formula & symmetry & functional & result \\
\hline
(001)-oriented NbVP surface & Pnma & r²SCAN & work function 4.2 eV \\
cubic pyrochlore cadmium pyroniobate & - & HSEsol & ΔE_f -2.2 eV atom⁻¹ \\